Calculated properties

[r2SCAN meta-GGA] monoclinic ZrO2 in P21/c, Ga on Zr's site next to La on Zr's site, charge -2: Bader charge of O (one atom 3.1 Å from the defect's centre) = -1.36 e, Bader charge of O (mean over 2 atoms 3.2 Å from the defect's centre) = -1.33 e, Bader charge of O (one atom 3.3 Å from the defect's centre) = -1.31 e, Bader charge of O (one atom 3.4 Å from the defect's centre) = -1.30 e, Bader charge of O (one atom 3.5 Å from the defect's centre) = -1.35 e, Bader charge of O (one atom 3.9 Å from the defect's centre) = -1.35 e
[HSE06 on r2SCAN geometries] In-Ga-Zn oxide (amorphous, 1:3:6 metal atomic ratio), O atom (bonded to 2 Ga and 2 Zn; 3.44 Å from the defect) at an O vacancy (charge 0; the missing O was bonded to 1 Ga and 3 Zn; nearest metals Ga at 1.6 Å, Zn at 1.7 Å, Zn at 1.8 Å, Zn at 2.7 Å and Zn at 3.0 Å) (remark: such values missed their lab check; a learned potential made the glass): quadrupole coupling C_Q of ¹⁷O = 2.19 MHz
[r2SCAN ΔSCF] amorphous In-Ga oxide (In:Ga = 1:5), Ga atom (neighbours O at 1.93, 1.94, 1.98 and 1.99 Å; H at 1.58 Å; nearest metal Ga at 2.85 Å; 1.58 Å from the defect) at interstitial H (charge -1; as H on metal; nearest metals Ga at 1.6 Å, Ga at 2.1 Å, In at 2.9 Å, Ga at 3.0 Å and Ga at 3.0 Å) (remark: not checked against measurements; a learned potential made the glass; usually not the lowest form at this charge; without the cell's charged background, about 0.2 eV higher per unit of positive charge): core-level Ga 2p binding-energy shift (relative to its element's mean in the defect-free film) = -0.60 eV
[ωB97X-D3(BJ)] gas-phase abstraction Ti(N(CH3)2)2Cl2 + O → Ti(CH3NCH2)(N(CH3)2)Cl2 + OH: activation entropy at 298 K and 1 bar (from separated reactants, triplet path) = -127.8 J/(mol K), zero-point contribution to the activation enthalpy (from separated reactants, triplet path) = -13.3 kJ/mol
[HSE06 hybrid DFT] P on Se's site beside P on Se's site in the same plane in free-standing monolayer 2H-WSe2 (remark: such values missed their lab check): transition level above valence band (0/-1) = 0.59 eV, transition level below conduction band (0/-1) = 1.49 eV, transition level relative to the vacuum level (0/-1) = -4.89 eV, transition level above valence band (-1/-2) = 1.52 eV, transition level below conduction band (-1/-2) = 0.56 eV, transition level relative to the vacuum level (-1/-2) = -3.96 eV
[HSE06 hybrid DFT] zincite (ZnO), Os_Zn, net magnetization 1 μB (q = +3), 0 μB (q = +2) (remark: such barriers missed their lab check, and real ones can be far lower): classical capture barrier from the configuration-coordinate curves (electron capture at charge +3) = 0.13 eV, Marcus capture barrier (electron capture at charge +3) = 0.15 eV, Marcus capture barrier (hole capture at charge +2) = 0.01 eV
[PBEsol with a finer k-mesh on r2SCAN+rVV10 geometries] a shorted capacitor of polar (Pca21) HfO2 (001) between Mo(110) electrodes, 8 cation planes thick, bcc Mo strained to fit the film, abrupt single-domain model, polarization counted from cubic fluorite, with 1/2 O added for each outermost cation at its top interface, polarized away from the top interface (remark: the same calculation in HSE06 missed its lab check): electron barrier (interface that the polarization points away from) = 1.51 eV, electron barrier (interface that the polarization points toward) = 2.12 eV, hole barrier (interface that the polarization points away from) = 2.90 eV, hole barrier (interface that the polarization points toward) = 2.29 eV
[PBEsol on HSE06 geometries] ZrHfO₄ in Pc, No. 7, Y_Hf–Al_Zr center, polar o-phase, (001) planes stacked Hf/Zr/Hf/Zr, q = -1, spin state S = 1/2, local symmetry ~C1 (remark: this charge is never the stable one): net spin on all the Al atoms = -0.01 electrons, net spin on all the Hf atoms = -0.01 electrons, net spin on all the O atoms = 1.02 electrons, net spin on all the Y atoms = 0.00 electrons, net spin on all the Zr atoms = -0.01 electrons
[rev-vdW-DF2] an adatom of In on free-standing monolayer PdSe2 (pentagonal) (remark: not checked against measurements): binding energy of the free neutral atom to the sheet (positive if bound) = 1.92 eV
[ωB97M-V/SMD//B3LYP-D4] TS2 of Si–Ge bond oxidation by HO₂⁻(aq), SiH₂(GeH₃)–GeH₃ model cluster of SiGe, 2 further explicit waters, etchant at 1 mol/L, multistep oxidation; at this point: Ge-O forms, Si-Ge breaks, O-O breaks and H transfer: Si-Ge Wiberg bond order (bond to the leaving group) = 0.60, intrinsic atomic orbital charge on the central Si = 0.65 e, intrinsic atomic orbital charge on the leaving Ge = 0.06 e
[transition-state theory with Eckart tunneling on PW6B95-D3(BJ)//ωB97X-D3(BJ)] gas-phase oxygen transfer Rh(C2H4)2(acac) + N2O → RhO(C2H4)2(acac) + N2, acac: acetylacetonate (remark: the same calculation in ωB97M-V missed its lab check on rates; needs a change of spin, so may be far slower; a far lower saddle may exist): log10 of the rate constant in cm³ molecule⁻¹ s⁻¹ (100 °C, triplet path, high-pressure limit) = -39.0, log10 of the rate constant in cm³ molecule⁻¹ s⁻¹ (200 °C, triplet path, high-pressure limit) = -33.4, log10 of the rate constant in cm³ molecule⁻¹ s⁻¹ (300 °C, triplet path, high-pressure limit) = -29.7, log10 of the rate constant in cm³ molecule⁻¹ s⁻¹ (400 °C, triplet path, high-pressure limit) = -27.0
[PBEsol ΔSCF on HSE06 geometries] bilayer of a-HfO₂ on top of a-InGaZn₄O₇, Ga atom (bonded to 3 O at 1.86 to 1.89 Å and 1 N at 1.93 Å; bonded to the added N; 0.4 Å into the amorphous InGaZn4O7 from the interface) at an O vacancy with added N (charge +1; 0.2 Å into the amorphous HfO2 from the interface) in a stack (remark: atoms' shifts narrowly missed their lab check; one small model of the interface): core-level Ga 2p binding-energy shift (relative to the mean line inside the amorphous InGaZn4O7 without the defect) = -0.22 eV, initial-state part of the Ga 2p shift (relative to the mean line inside the amorphous InGaZn4O7 without the defect) = -0.01 eV, final-state (screening) part of the Ga 2p shift (relative to the mean line inside the amorphous InGaZn4O7 without the defect) = -0.21 eV
[HSE06-D3(BJ)//r2SCAN+rVV10] H-terminated Ge(100)-(2×1) with one H per dimer atom, reaction Ge-H* + WF6 → Ge-F* + WHF5 (ligand's swap with surface hydrogen), 1.28 nm² surface cell (remark: not checked against measurements; a higher saddle may lie on the way): activation barrier (from the adsorbed state) = 0.99 eV, transition-state energy (relative to the separated reactants) = 0.58 eV, reverse barrier (from the adsorbed products) = 0.28 eV, overall barrier (largest rise from any state to a later one, desorption included) = 1.56 eV
[ωB97X-D3(BJ)] saddle point for the gas-phase Al(C₂H₅)₃ + SiCl(CH₃)₃ → Al(C₂H₅)₂Cl + Si(CH₂CH₃)(CH₃)₃ ligand-exchange reaction, singlet PES: Al-C distance (breaking bond) = 2.03 Å, Al-C Mayer bond order (breaking bond) = 0.71, Si-Cl distance (breaking bond) = 2.43 Å, Si-Cl Mayer bond order (breaking bond) = 0.54, Al-Cl distance (forming bond) = 2.27 Å, Al-Cl Mayer bond order (forming bond) = 0.63
[DD-RSH-CAM] rhombohedral TiBaO₃, Pt_Ti: emission width at 300 K (hole capture at charge -1) = 0.82 eV
[ωB97X-D3(BJ)] product complex of the gas-phase ligand exchange Co(acac)2 + Si2H6 → CoH(acac) + CH3C(O)CHC(CH3)OSiH2SiH3, quartet; acac: acetylacetonate: Co-O distance (bond that the reaction breaks) = 2.09 Å, Co-O Mayer bond order (bond that the reaction breaks) = 0.23, Si-H distance (bond that the reaction breaks) = 5.05 Å, Si-H Mayer bond order (bond that the reaction breaks) = 0.00, Co-H distance (bond that the reaction forms) = 1.60 Å, Co-H Mayer bond order (bond that the reaction forms) = 0.97
[G0W0@ωB97X-D3(BJ)//ωB97X-D3(BJ)] gaseous IrCl3(OH), name: trichloro(hydroxo)iridium (remark: not checked against measurements): binding energy of occupied level 25 (counted from the highest, with levels of like energy grouped) = 17.9 eV, binding energy of occupied level 26 (counted from the highest, with levels of like energy grouped) = 18.4 eV, binding energy of occupied level 27 (counted from the highest, with levels of like energy grouped) = 25.2 eV, binding energy of occupied level 28 (counted from the highest, with levels of like energy grouped) = 25.8 eV, binding energy of occupied level 29 (counted from the highest, with levels of like energy grouped) = 31.1 eV, binding energy of occupied level 30 (counted from the highest, with levels of like energy grouped) = 31.8 eV
[r2SCAN on r2SCAN+rVV10 geometries] Pca2_1 HfO₂ (111) slab in vacuum (6 cation layers), P ∥ c, 1×2 supercell of area 90 Å², 2 OH⁻/H⁺ adsorbate pairs on the +/− polar faces, 2 La on Hf sites plus 1 V_O, dopants in the first cation layer at the + face (remark: not checked against measurements; sensitive to the arrangement of H): change on doping in the vacuum-level step (polarization's positive face minus polarization's negative face) = -0.26 eV
[DFT (PBEsol)] TiN in Fm-3m, B step (close-packed, with a triangular microfacet) on the Ti-ended (111) surface, unreconstructed, one layer high, from the vicinal (331) surface with terraces 6.0 Å wide, lowest-energy edge termination in PBEsol at midway chemical potentials, whose least coordinated atom is Ti with 3 neighbours, with 0.67 more N atoms per period than the crystal and its terraces would have, for the Ti atom with 3 neighbours within 2.53 Å: outward displacement from the bulk site (normal to the vicinal surface) = -0.16 Å, mean change in its bond lengths from the bulk = -6.5 %, centre of its occupied d states (relative to the Fermi level) = -2.84 eV
[RPBE ΔSCF on r2SCAN+rVV10 geometries] half-monolayer (2×1) phase of O in triply coordinated sites on Mo(110), surface O atom (bonded to 3 Mo, and to Ti of the adsorbate; 0.1 Å above the adsorbate-free surface's top heavy atom; one of 2 alike) beside intact adsorbed Ti(NMe2)4, at a coverage of 0.89/nm² (remark: its lab check passed, but had no case like this; at best metastable, as a reacted form is lower): core-level O 1s binding energy (from the Fermi level, calibrated to one measured line) = 530.40 eV
[DFT (PBEsol)] Ru(0001) with no preadsorbed species, band of the in-plane vibration of H bonded to three Ru (the lower in wavenumber of 2 such; 3 modes per cell) at the reacting site before the step SiH2* → SiH* + H* (earlier: SiH4 dissociates at its bond to H, then the fragment gives H to the face), cell area 1.0 nm² (remark: such values missed their lab check in r2SCAN+rVV10; one H had left the Si atom beforehand, which the equation doesn't show): harmonic wavenumber (intensity-weighted mean) = 707 cm-1
[RPBE//r2SCAN+rVV10] LaCl₃(101̄0), reaction La(OH)3* → La vacancy + La(OH)3(g) at a top La atom (originally bonded to 8 Cl), 1.96 nm² surface cell (remark: not checked against measurements): desorption energy of the etch product = 3.27 eV
[r2SCAN meta-GGA] zinc-blende BN, Hᵢ–S_N center, charge 0, C3v symmetry, local vibrational mode: the highest of 2, mainly a stretch of B-H (remark: the neighbours' giving way would lower it by roughly 1%): anharmonic fundamental wavenumber (along this mode alone) = 2871 cm-1, anharmonic first-overtone wavenumber = 5688 cm-1, anharmonic fundamental wavenumber (with D in place of H) = 2092 cm-1, anharmonic H/D wavenumber ratio = 1.372, anharmonic change of the wavenumber (from the harmonic one) = -1.8 %
[r2SCAN meta-GGA] O vacancy with added NH near the interface of HfO2/SiO2 on Si(001), depth 0.1 Å into a-SiO₂ above interface 1, the upper Si(001) face (remark: one site in one model; shallow levels aren't counted): stable charge across the gap of Si = 0.00 e
[r2SCAN meta-GGA] In-Zn-O in the amorphous phase (In:Zn at. ratio 1:2), O atom (bonded to 1 In and 3 Zn; 3.22 Å from the defect) at an O vacancy (charge +2; the missing O was bonded to 2 In and 2 Zn; nearest metals Zn at 1.7 Å, In at 2.2 Å, In at 2.3 Å, Zn at 2.9 Å and Zn at 3.2 Å) (remark: not checked against measurements; a learned potential made the glass; without the cell's charged background, about 0.2 eV higher per unit of positive charge; with the core hole its sign may differ): initial-state O 1s binding-energy shift (relative to its element's mean in the defect-free film) = -0.01 eV, initial-state O 1s binding-energy shift (relative to the same atom without the defect) = 0.10 eV
[rev-vdW-DF2//r2SCAN+rVV10] initially bare α-MoO3(010), after replacing 0.8 O per nm² by S, reaction O(surface) + 1/2 S2(g) → S(surface) + 1/2 O2(g), 1.29 nm² surface cell (remark: not checked against measurements; the slab may be too thin): mean reaction energy (from zero up to this coverage) = 1.52 eV
[r2SCAN+rVV10] bare Al(111) facet, reaction Ni(CO)4 → Ni(CO)3* + CO* (dissociative adsorption), 1.10 nm² surface cell (remark: the saddle may be that of another motion): zero-point correction to the activation barrier (from an intermediate) = -0.02 eV, zero-point correction to the transition-state energy (relative to the separated reactants) = -0.05 eV
[LAK on r2SCAN geometries] F-43m phase of BP with C-for-B substitution at 6.25% of the B positions (doping level 2.7×10²¹ cm⁻³), neutral dopants on a regular lattice, r2SCAN cell of the dopant-free crystal, SOC off (remark: the same calculation in HSE06 missed its lab check): optical effective mass (undoped host with as many electrons in rigid bands) = 0.452 m_e, unscreened plasma energy (undoped host with as many electrons in rigid bands) = 2.86 eV
[r2SCAN meta-GGA] In-Ga-Zn oxide (amorphous, 1:3:2 metal atomic ratio), O atom (bonded to 1 Ga and 2 Zn; to 1 Ga and 3 Zn without the defect; 3.72 Å from the defect) at interstitial H (charge -1; as H on metal; nearest metals Ga at 1.6 Å, Zn at 2.3 Å, Zn at 2.4 Å, Ga at 2.7 Å and Zn at 3.1 Å) (remark: not checked against measurements; a learned potential made the glass; usually not the lowest form at this charge; without the cell's charged background, about 0.2 eV higher per unit of positive charge; with the core hole its sign may differ): initial-state O 1s binding-energy shift (relative to its element's mean in the defect-free film) = -0.56 eV, initial-state O 1s binding-energy shift (relative to the same atom without the defect) = -0.13 eV
[r2SCAN+rVV10] polar orthorhombic ZrO₂ with Ce substituting for 6.25% of the cations, (001) film, +3% biaxial strain, Zr₃₀Ce₂O₆₄ SQS cell, homogeneous polarization switching via Pbcm with O crossing the cation planes: volume per cation site (at the transition state) = 34.44 Å³, computed band gap (at the transition state) = 1.79 eV
[DFT (PBEsol)] (1̄11) facet of monoclinic HfO₂ hydroxylated to 2.3 terminal and 2.3 bridging OH sites per nm², band of the antisymmetric C-H stretch of CH2 bonded to Al and C (mixed with the antisymmetric C-H stretch of CH3 bonded to C; one mode per cell) at the reacting site after the step O-H* + AlEt3 → O-AlEt2* + C2H6, cell area 1.3 nm² (remark: not checked against measurements; the product may have lower forms; rough, from few k-points): infrared intensity (per cell, summed over both in-plane directions) = 2.3 km/mol
[PBE0-D3(BJ)//ωB97X-D3(BJ)] gas-phase ion-pair formation e⁻ + Nb(tBu)F4 → Nb(tBu)F3⁺ + F⁻ + e⁻ (remark: not checked against measurements): thermochemical threshold energy at 0 K = 8.89 eV